DFT results

wurtzite Al0.67Sc0.33N in which Si replaces 2.08% of the cations and C replaces 2.08% of the anions (0 GPa, Al31Sc16SiCN47 quasirandom supercell, single configuration, one polar domain) was studied in DFT-LDA (remark: not checked against measurements), where its stiffness coefficient C11 equals 312 GPa, its stiffness coefficient C12 equals 161 GPa, its stiffness coefficient C13 equals 141 GPa, its stiffness coefficient C33 equals 189 GPa and its stiffness coefficient C44 equals 103 GPa.
lithium- and hafnium-codoped wurtzite AlN, with 8.33% and 16.7% of cation sites occupied, respectively (0 GPa, Al36Hf8Li4N48 quasirandom supercell, single configuration, one polar domain) was studied in r²SCAN (remark: not checked against measurements), where its stiffness coefficient C11 equals 312 GPa, its stiffness coefficient C12 equals 127 GPa, its stiffness coefficient C13 equals 117 GPa, its stiffness coefficient C33 equals 235 GPa and its stiffness coefficient C44 equals 97 GPa.
wurtzite BeO with Mg on 4.17% of the cation sites (stress-free, one quasi-random Be46Mg2O48 cell, single domain) was studied in r²SCAN (remark: not checked against measurements), where its stiffness coefficient C11 equals 434 GPa, its stiffness coefficient C12 equals 126 GPa, its stiffness coefficient C13 equals 96 GPa, its stiffness coefficient C33 equals 459 GPa and its stiffness coefficient C44 equals 139 GPa.
Within DFT-LDA, lutetium-doped wurtzite GaN (8.33% of cation sites) ((0001) film, equibiaxial strain 0%, one SQS realization (Ga44Lu4N48), single polarization domain) (remark: not checked against measurements) is found to have a stiffness coefficient C11 of 332 GPa, a stiffness coefficient C12 of 139 GPa, a stiffness coefficient C13 of 113 GPa, a stiffness coefficient C33 of 346 GPa and a stiffness coefficient C44 of 87 GPa.